La3YO [Pm-3m], at 1 GPa | AM05+SOC | D(E) averaged from about 0.2 eV below to about 0.2 eV above E_F 0.873 states/eV per atom